First-principles data

[optB86b-vdW] HfIr₂Zn(110) surface [Fm3̄m], 6.6 Å thin film (remark: doubtful: it includes the strain energy of another functional's geometry): surface energy per unit area = 2.35 J/m²
[SCAN+rVV10] IrAsTe(110) surface [P2₁/c], 13.1 Å thin film (remark: doubtful: it includes the strain energy of another functional's geometry): surface energy per unit area = 1.77 J/m²
[MACE-MPA-0 (machine-learned potential)] NaSrTa₂O₆ [Cmmm], neutral vacant O site (site 3 of 3), pure-element reservoirs, 30-atom supercell (remark: doubtful: a label or description may not fit the structure that was computed): E_f = 6.11 eV
[r2SCAN meta-GGA] PbSnSTe [P1̄], neutral H in an interstitial position, pure-element reservoirs, 32-atom supercell (remark: doubtful): E_f = 1.13 eV